Relaxed structures from a DFT study of a vacancy of In next to interstitial H in InGaAs2 (P-4m2); In and Ga in alternate (001) planes (the real alloy is mostly random)

They can include metastable forms, forms that only their symmetry keeps from distorting, and reference structures, such as a clean host or a free molecule. Many lattices were held, and may come from another functional. Learned potentials proposed many of the starting structures, and made any amorphous part.

A supercell with the defect (32 As, 16 Ga, 1 H and 15 In atoms, charge -1, net moment 1 μB), relaxed in r2SCAN:
64
Lattice="8.306 -8.306 0 8.306 8.306 0 0 0 11.8449" pbc="T T T"
In 8.305 -0.002 0.013
In 8.307 -4.299 0.062
H 8.307 7.497 0.977
As 8.306 -6.558 1.379
As 4.148 -2.055 1.581
As 8.306 -2.118 1.566
As 12.464 -2.056 1.581
As 4.119 2.085 1.599
As 8.306 2.109 1.579
As 12.493 2.085 1.6
As 8.307 6.164 1.703
Ga 6.36 -6.232 2.868
Ga 10.252 -6.232 2.868
Ga 6.236 -2.088 2.945
Ga 10.376 -2.089 2.945
Ga 6.212 2.068 2.941
Ga 10.399 2.068 2.941
Ga 2.121 -2.08 3.017
Ga 14.492 -2.08 3.015
As 6.229 -4.173 4.298
As 10.383 -4.173 4.298
As 2.078 0.022 4.322
As 6.234 -0.008 4.311
As 10.378 -0.008 4.311
As 14.534 0.022 4.322
As 6.217 4.127 4.34
As 10.395 4.127 4.34
In 8.306 -8.295 5.927
In 4.175 -4.149 5.94
In 8.306 -4.126 5.898
In 12.437 -4.149 5.94
In 4.156 0.018 5.92
In 8.306 0.014 5.925
In 12.457 0.018 5.92
In 8.306 4.171 5.935
As 8.306 -6.2 7.5
As 4.155 -2.058 7.526
As 8.306 -2.064 7.525
As 12.458 -2.058 7.527
As 4.138 2.075 7.539
As 8.307 2.084 7.53
As 12.474 2.075 7.539
As 8.306 6.241 7.522
Ga 6.228 -2.089 8.899
Ga 10.384 -2.09 8.899
Ga 2.071 -1.989 8.911
Ga 14.542 -1.99 8.911
Ga 2.045 2.009 8.923
Ga 14.568 2.01 8.923
Ga 6.22 2.076 8.896
Ga 10.393 2.076 8.897
As 6.251 -4.173 10.248
As 10.361 -4.174 10.247
As 6.215 4.177 10.226
As 10.397 4.178 10.226
As 1.808 0.004 10.349
As 6.186 -0.005 10.263
As 10.423 -0.006 10.262
As 14.8 0.004 10.349
In 4.165 -4.149 11.839
In 12.447 -4.149 11.838
In 4.008 0.031 11.816
In 12.6 0.03 11.818
In 8.306 4.189 11.794

A supercell with the defect (32 As, 16 Ga, 1 H and 15 In atoms, charge -1, net moment 1 μB), relaxed in HSE06:
64
Lattice="8.306 -8.306 0 8.306 8.306 0 0 0 11.8449" pbc="T T T"
In 8.306 -0.005 0.012
In 8.306 -4.3 0.064
H 8.306 7.489 0.971
As 8.306 -6.557 1.379
As 4.146 -2.056 1.578
As 8.306 -2.118 1.564
As 12.466 -2.057 1.578
As 4.118 2.088 1.596
As 8.306 2.104 1.579
As 12.493 2.088 1.597
As 8.306 6.159 1.702
Ga 6.359 -6.23 2.87
Ga 10.253 -6.229 2.87
Ga 6.235 -2.088 2.946
Ga 10.377 -2.088 2.946
Ga 6.212 2.067 2.942
Ga 10.4 2.067 2.942
Ga 2.119 -2.082 3.018
Ga 14.494 -2.083 3.018
As 6.228 -4.171 4.304
As 10.384 -4.171 4.304
As 2.079 0.023 4.325
As 6.233 -0.008 4.317
As 10.379 -0.008 4.317
As 14.533 0.022 4.326
As 6.218 4.125 4.346
As 10.395 4.126 4.346
In 8.306 -8.294 5.923
In 4.176 -4.151 5.94
In 12.437 -4.15 5.941
In 8.306 -4.121 5.897
In 4.154 0.018 5.92
In 8.306 0.016 5.924
In 12.458 0.017 5.919
In 8.307 4.167 5.935
As 8.306 -6.197 7.491
As 4.153 -2.059 7.523
As 8.306 -2.059 7.522
As 12.459 -2.058 7.523
As 4.137 2.074 7.536
As 8.306 2.083 7.529
As 12.475 2.074 7.537
As 8.307 6.241 7.514
Ga 6.227 -2.088 8.898
Ga 10.385 -2.089 8.898
Ga 2.068 -1.994 8.908
Ga 14.545 -1.994 8.907
Ga 2.041 2.015 8.918
Ga 14.57 2.016 8.917
Ga 6.219 2.075 8.896
Ga 10.393 2.074 8.897
As 6.217 4.177 10.231
As 10.395 4.177 10.231
As 6.251 -4.172 10.252
As 10.36 -4.172 10.252
As 1.802 0.006 10.346
As 6.183 -0.005 10.269
As 10.43 -0.006 10.269
As 14.808 0.006 10.345
In 4.165 -4.148 11.836
In 12.447 -4.148 11.836
In 4.002 0.031 11.82
In 12.609 0.031 11.821
In 8.306 4.182 11.798

A supercell with the defect (32 As, 16 Ga, 1 H and 15 In atoms, charge -1, net moment 1 μB), relaxed in PBEsol:
64
Lattice="8.306 -8.306 0 8.306 8.306 0 0 0 11.8449" pbc="T T T"
In 8.306 -4.309 0.05
In 8.306 0.002 0.017
H 8.306 7.572 1.014
As 8.306 -6.606 1.324
As 4.148 -2.05 1.576
As 8.306 -2.129 1.557
As 12.463 -2.05 1.576
As 4.122 2.083 1.593
As 8.306 2.123 1.576
As 12.49 2.082 1.594
As 8.306 6.182 1.704
Ga 6.363 -6.252 2.846
Ga 10.249 -6.253 2.845
Ga 6.237 -2.099 2.941
Ga 10.375 -2.1 2.941
Ga 6.214 2.065 2.941
Ga 10.398 2.064 2.942
Ga 2.121 -2.088 3.018
Ga 14.491 -2.087 3.017
As 6.229 -4.191 4.284
As 10.383 -4.192 4.284
As 2.077 0.02 4.32
As 6.237 -0.015 4.306
As 10.375 -0.016 4.306
As 14.535 0.02 4.319
As 6.216 4.123 4.344
As 10.396 4.122 4.344
In 8.306 -8.292 5.931
In 4.181 -4.151 5.942
In 12.431 -4.151 5.942
In 8.306 -4.13 5.89
In 4.159 0.021 5.918
In 8.306 0.017 5.927
In 12.454 0.021 5.918
In 8.306 4.181 5.94
As 8.306 -6.195 7.506
As 4.152 -2.053 7.525
As 8.306 -2.066 7.518
As 12.46 -2.053 7.526
As 4.135 2.074 7.542
As 8.306 2.09 7.528
As 12.477 2.074 7.541
As 8.306 6.251 7.533
Ga 6.228 -2.092 8.894
Ga 10.383 -2.092 8.894
Ga 2.074 -1.963 8.928
Ga 14.538 -1.962 8.928
Ga 2.045 1.989 8.936
Ga 14.566 1.989 8.936
Ga 6.221 2.076 8.899
Ga 10.391 2.077 8.899
As 6.249 -4.178 10.242
As 10.363 -4.178 10.242
As 6.214 4.186 10.222
As 10.398 4.186 10.222
As 6.194 -0.009 10.26
As 10.418 -0.008 10.258
As 1.771 0.014 10.396
As 14.841 0.014 10.397
In 4.164 -4.148 11.838
In 12.448 -4.147 11.837
In 4.012 0.032 11.802
In 12.599 0.032 11.803
In 8.306 4.207 11.791

A supercell with the defect (32 As, 16 Ga, 1 H and 15 In atoms, charge -1, net moment 1 μB), relaxed in RPBE:
64
Lattice="8.306 -8.306 0 8.306 8.306 0 0 0 11.8449" pbc="T T T"
In 8.306 -0.001 0.018
In 8.306 -4.312 0.056
H 8.305 7.545 0.994
As 8.306 -6.637 1.285
As 8.306 -2.131 1.56
As 4.147 -2.045 1.573
As 12.464 -2.045 1.572
As 4.122 2.079 1.592
As 8.306 2.125 1.572
As 12.49 2.079 1.593
As 8.306 6.177 1.699
Ga 6.376 -6.253 2.826
Ga 10.236 -6.253 2.826
Ga 6.234 -2.098 2.941
Ga 10.378 -2.097 2.941
Ga 6.215 2.066 2.939
Ga 10.397 2.066 2.939
Ga 2.123 -2.083 3.02
Ga 14.488 -2.083 3.02
As 6.226 -4.197 4.275
As 10.385 -4.197 4.274
As 2.075 0.029 4.316
As 6.238 -0.013 4.304
As 10.374 -0.013 4.305
As 14.537 0.028 4.316
As 6.21 4.121 4.346
As 10.4 4.122 4.346
In 8.306 -8.288 5.933
In 8.306 -4.121 5.88
In 4.158 0.027 5.915
In 8.306 0.02 5.929
In 12.454 0.027 5.915
In 8.305 4.182 5.938
In 4.186 -4.155 5.951
In 12.424 -4.155 5.953
As 8.307 -6.185 7.502
As 8.306 -2.065 7.519
As 4.148 -2.048 7.527
As 12.464 -2.047 7.528
As 8.306 2.092 7.531
As 8.306 6.25 7.532
As 4.126 2.068 7.557
As 12.486 2.068 7.556
Ga 6.227 -2.09 8.895
Ga 10.384 -2.09 8.895
Ga 2.07 -1.949 8.934
Ga 14.542 -1.949 8.934
Ga 14.58 1.982 8.95
Ga 6.221 2.076 8.902
Ga 10.392 2.075 8.902
Ga 2.033 1.98 8.951
As 6.249 -4.175 10.243
As 10.362 -4.176 10.242
As 6.21 4.19 10.216
As 10.402 4.19 10.216
As 6.187 -0.009 10.263
As 10.426 -0.009 10.264
As 1.714 0.01 10.426
As 14.898 0.012 10.425
In 4.163 -4.146 11.84
In 12.448 -4.147 11.839
In 3.992 0.033 11.791
In 12.622 0.034 11.792
In 8.306 4.207 11.78
